Calculated properties

Task: estimate the r2SCAN on HSE06 geometries result for a Ge–Ge defect pair (Ge(Al)–Ge(Al)) in AlN (charge -1, spin 1/2, about Cs symmetry, nucleus: Al with 4 N at 1.82 to 1.90 Å, 4.42 Å from the atom with the most spin, mean of 2 alike) (remark: this charge is never the stable one).
Answer: ²⁷Al quadrupolar coupling constant -3.95 MHz and spin density integrated over the atom's Voronoi cell 0.001 electrons

Q: What does r2SCAN on HSE06 geometries give for an Ag-on-Al substitution (Ag(Al)) in alpha-Al₂O₃ (charge 0, spin 1, about C3 symmetry, nucleus: Al with 6 O at 1.82 to 1.99 Å, 3.25 Å from the atom with the most spin, mean of 3 alike) (remark: the sign means little, as η is near 1)?
A: The ²⁷Al quadrupolar coupling constant is -2.93 MHz.